At the DFT-HSE06 level, the N(i)–P(Si) center in 4H-SiC (P63mc, no. 186) (4H polytype, charge +1, spin 1/2, on the quasi-cubic site of Si, about C1 symmetry, nucleus: C with 1 P at 1.79 Å and 3 Si at 1.88 to 1.95 Å, 2.7 Å from the atom with the most spin) shows an A(¹³C) principal value (smallest in magnitude) of 16.3 MHz, a ¹³C hyperfine principal value A_2 (intermediate in magnitude) of 16.5 MHz, a largest-magnitude principal component of the carbon-13 HFC tensor of 26.4 MHz and a core spin-polarisation contribution to the ¹³C Fermi contact term of -2.69 MHz.